Simulation summary

An O atom (neighbours Zn at 1.98 Å (which has 5 O), In at 2.01 Å (4 O), In at 2.04 Å (4 O); 3.12 Å from the defect) at an O vacancy holding one H (charge +1; as H on metal; the missing O was bonded to 2 In and 1 Ga; nearest metals Ga at 1.8 Å, In at 2.5 Å, In at 2.5 Å, Zn at 3.2 Å and In at 3.6 Å) in amorphous In-Ga-Zn oxide (In:Ga:Zn = 5:1:6) was studied in HSE06 ΔSCF on r2SCAN geometries (remark: not checked against measurements; a learned potential made the glass; without the cell's charged background, about 0.2 eV higher per unit of positive charge), where its O 1s chemical shift in binding energy, referenced to the average of all O sites in the defect-free film equals 0.85 eV.
An Os dopant on a Zn site (Os_Zn) in wurtzite ZnO in P63mc (charge +1, spin 3/2, about Cs symmetry, nucleus: Zn with 4 O at 1.92 to 2.07 Å, 2.96 Å from the atom with the most spin, mean of 2 alike) was studied in DD-PBE0 on HSE06 geometries (remark: the ground state is unsure; the isotropic part lacks core polarization), where its isotropic hyperfine coupling constant of ⁶⁷Zn equals 4.46 MHz and its axial component (A∥ − A_iso)/2 of the ⁶⁷Zn hyperfine tensor equals 0.17 MHz.
RuCp2 adsorbed on Ru(0001) precovered with 7.5 CO per nm² (lateral cell area: 1.59 nm²) was studied in rev-vdW-DF2, where its net atoms-in-molecules (AIM) charge of the adsorbate equals 0.35 e, its work-function difference between the surface with and without the adsorbate equals -1.26 eV and its wavenumber of the stiffest harmonic adsorbate mode equals 3172 cm⁻¹.
A C atom (in C9H17N2Zr; bonded to H, 2 C and Zr; one of 5 alike) of reacted ZrCp(NMe2)3 (split into C9H17FN2Zr (with F from the slab, with no bond to the surface) and C2H6N (on Si)) on (101) face of alpha-cristobalite (SiO2) bearing 4.9 fluorine atoms per square nanometer (at a coverage of 0.61/nm²) was studied in r2SCAN on r2SCAN+rVV10 geometries (remark: other products may be lower), where its net Bader charge of the carbon atom in the ground state equals -0.22 e, its C Bader charge (core-hole state, incl. hole charge) equals -1.28 e, its increase in the adsorbate's Bader electron population with the core hole (an overestimate of the charge transfer) equals 0.07 and its initial-state ΔBE(C 1s) range across like atoms (max − min) equals 0.17 eV.
Within r²SCAN, an In atom (with a share of the trapped electrons; neighbours O at 2.05, 2.13, 2.14 and 2.35 Å; nearest metal Ga at 3.27 Å; 1.92 Å from the defect) at an O vacancy (charge 0; the missing O was bonded to 2 In and 1 Ga; nearest metals In at 1.9 Å, In at 2.1 Å, Ga at 2.2 Å, In at 3.6 Å and In at 3.6 Å) in amorphous In-Ga-O with In:Ga = 2:1 (remark: such values missed their lab check, which had only other elements; a learned potential made the glass; it may ionize in a larger cell) is found to have a ¹¹⁵In nuclear quadrupole coupling constant (C_Q) of -103 MHz and a η (EFG) of 0.41.
Within r2SCAN+rVV10, Hf(NMe2)4 adsorbed on bare diamond(100), with symmetric dimers (2×1) (coverage 0.99 per nm², reacted: split into HfC8H23N4 (on C) and H (on C), 1 C-H bond opened) (remark: this method missed its lab check; other products may be lower) is found to have a ΔE_ads, reactive, from the gas phase (exothermic < 0) of -6.55 eV.
Within r2SCAN-D4/SMD//B3LYP-D4, the reaction of HF with Ge(OH)2(GeH3)(OGeH3) in water to give GeH3(OH) and GeF(OH)2(GeH3) (un-ionized molecules at 1 M in pure water, without explicit solvation) (remark: checked against only a few measurements; the continuum hydrates HF too weakly) is found to have a reaction free energy at 25 °C of -36.4 kJ mol⁻¹.
An ordered monolayer of the thiol C4H10S (R-SH → RS* + H*, R = butyl, H* on a surface anion) on clean hexagonal La2O3(0001) (2-molecule cell, 3.74 molecules/nm²) was studied in r2SCAN+rVV10 on rev-vdW-DF2 geometries (remark: not checked against measurements; includes a rearrangement of the surface), where its reaction energy per molecule relative to the uncoated surface and gas-phase molecules (negative = favorable) equals -1.85 eV.
the reaction Al(C2H5)3* → Al(C2H5)2* + C2H5* on Al-terminated RuAl(100) precovered with 1.9 chd per nm² (1.61 nm² cell, chd: 1,3-cyclohexadiene) was studied in optB88-vdW//rev-vdW-DF2 (remark: the same calculation in rev-vdW-DF2 missed its lab check on clean surfaces' barriers; the barrier may be too high, as the path starts above the reactants' lowest state), where its activation barrier relative to the adsorbed reactant equals 0.89 eV and its Ea,app (from the gas-phase reactant) equals -0.89 eV.
An H atom (neighbours In at 1.90 Å (which has 5 O), In at 2.06 Å (5 O); nearest O at 2.60 and 2.72 Å) at an O vacancy holding one H (charge 0; as H on metal; the missing O was bonded to 1 In and 2 Zn; nearest metals Zn at 1.9 Å, In at 2.2 Å, Zn at 2.2 Å, In at 2.8 Å and Zn at 3.1 Å) in amorphous mixed oxide of indium, gallium and zinc in the atomic proportions 2:1:3 was studied in HSE06 on r2SCAN geometries (remark: a learned potential made the glass; it may ionize in a larger cell; this form is never the stable one in HSE06), where its Ns↑ − Ns↓ in the atom's PAW sphere equals 0.020 electrons.
Within DD-RSH-CAM, Ar at an interstitial site (Ar_i) in rock-salt PbSe is found to have a nearest-neighbour Ar–Pb distance, charge state 0 of 3.00 Å.
Within optB88-vdW//rev-vdW-DF2, the reaction Ti(C6H6)2* → Ti(cyclo[CCHCHCHCHCH])(C6H6)* + H* on Si-terminated C54-TiSi2(111) precovered with 5.5 I per nm² (1.82 nm² cell) (remark: the same calculation in rev-vdW-DF2 missed its lab check on clean surfaces' barriers; the barrier may be too low, as DFT didn't follow the whole path) is found to have an activation barrier relative to the adsorbed reactant of 0.93 eV.
Within rev-vdW-DF2, substitutional Rh at the Zr site 4.3 Å below the Si-terminated ZrSi2(021) surface (unit-cell axes c < a < b) (remark: this method missed its lab check on pure metals) is found to have a formation energy of substitutional Rh on the Zr site (referenced to the elemental solids) of 2.61 eV and an energy of the impurity at this site relative to the same kind of site 4.6 Å deep (negative means more stable here) of 0.15 eV.
A defect pair of a Ca dopant on an Al site and a C dopant on an Al site (Ca_Al–C_Al) in sapphire (Al2O3) (q = -3, point group C1) was studied in RPBE at r2SCAN's lattice, where its shortest C–O bond length at the defect equals 1.413 Å.
Within PBEsol on HSE06 geometries, a defect pair of a Li dopant on a Ga site and a Fe dopant on a Ga site (Li_Ga–Fe_Ga) in wurtzite GaN in P63mc (charge 0, spin 5/2, about C1 symmetry, nucleus: Ga with 4 N at 1.93 to 1.95 Å, 4.51 Å from the atom with the most spin) (remark: the ground state is unsure; may be spin-contaminated; not a gapped ground state in this method) is found to have a ⁶⁹Ga nuclear quadrupole coupling eQV_zz/h of 10.5 MHz and a net unpaired spin inside the atomic Voronoi polyhedron of 0.000 electrons.
Within r²SCAN, a Ga atom (bonded to 4 O at 1.86 to 1.92 Å) in amorphous In-Ga oxide (In:Ga = 1:2) (defect-free, quenched sample 3) (remark: such values missed their lab check; a learned potential made the glass) is found to have a ⁷¹Ga quadrupolar coupling constant C_Q of -11.0 MHz and a η (EFG) of 0.89.